{"formula": "amorphous SiO₂ surface with 4.1 OH groups per nm²", "case": "band of the antisymmetric C-H stretch of CH2 bonded to C and O (mixed with the antisymmetric C-H stretch of CH3 bonded to C; one mode per cell) at the reacting site after the step O-H* + SiMe3(OEt) → O-SiMe2(OEt)* + CH4, A_cell = 1.5 nm²", "xc": "r²SCAN+rVV10", "remark": "such values missed their lab check in r2SCAN+rVV10; one small patch, and a learned potential made the glass; the product may have lower forms", "ν̃_harm [cm-1]": 3082, "fundamental frequency in the Morse oscillator model [cm-1]": 2955, "harmonic vibrational frequency upon H-to-D isotopic substitution [cm-1]": 2284}
{"formula": "hydroxylated (0001) surface of α-Al₂O₃ at a bridging OH coverage of 15.3 nm⁻²", "case": "band of the bend of OH bonded to two Al (the 3rd highest in wavenumber of 3 such; one mode per cell) at the reacting site before the step O-H* + HfBr4 → O-HfBr3* + HBr, A_cell = 1.4 nm²", "xc": "GGA-PBEsol", "remark": "such values missed their lab check in r2SCAN+rVV10; less sure, as it couples to atoms that were held", "ν̃_harm [cm-1]": 736}